- WAl5 [P6322], Hg substitutional on Al (HgAl) (site 1 of 3), 1 in 30: vdW-DF2 density of states N(E) averaged over approximately E_F ± 0.4 eV 0.215 states/eV per atom
- Hf2NbMn8Al [P3m1], neutral Al-on-Mn antisite defect (AlMn) (next to 6 Mn), 36-atom cell, from the pure elements: r²SCAN (remark: doubtful) formation energy -2.6 eV
- LiYMo3O8 [P3m1]: HISS calculated widest band gap in the vicinity of the Fermi level 3.104 eV, calculated E_LUMO − E_HOMO 3.104 eV
- Rb2PuO2Br4 [C2/m]: r²SCAN maximum local spin moment 2.487 μB
- In6HgTe4 [P-1], (110) surface, 8.1 Å film: MS-PBEl (remark: doubtful: it includes the strain energy of another functional's geometry) γ_surf 0.1 J/m^2
- B-type scandium oxide, Fe substitutional on Sc (FeSc) (site 3 of 3), 1 in 12: r²SCAN total magnetic moment per cell 5 μB, maximum local spin moment 3.974 μB
- Cs3CdCl5 [I4/mcm], neutral Cs self-interstitial (Cs(i)), 36-atom cell: HSE06 calculated widest band gap in the vicinity of the Fermi level 3.018 eV, calculated E_LUMO − E_HOMO 1.237 eV, total magnetic moment per cell 1 μB, maximum local spin moment 0.158 μB
- Zn3Al2Sn3N8 [P-4], Ga substitutional on Al (GaAl) (site 2 of 2), 1 in 4: r2SCANh calculated widest band gap in the vicinity of the Fermi level 1.548 eV, calculated E_LUMO − E_HOMO 1.548 eV
- ordered Cd0.25Zn0.75O [Pmn21], Ag substitutional on Cd (AgCd), 1 in 4: r2SCAN+D3(BJ)-ATM ΔE_sub 3.1 eV
- Mo3WSe4S4 [Cm]: r2SCAN+D3(BJ) atomic volume 19 Å^3/atom
- MgZrSc5Sn [Amm2]: HSE06 density of states N(E) averaged over approximately E_F ± 0.4 eV 0.996 states/eV per atom, mixing enthalpy with respect to P-6m2 MgZr6Sn and P-6m2 MgSc6Sn 14.15 meV per atom
- La2Y4Li5Ag [I4/mmm]: PET-OMat-S (machine-learned potential) formation energy per atom 0.0 eV atom⁻¹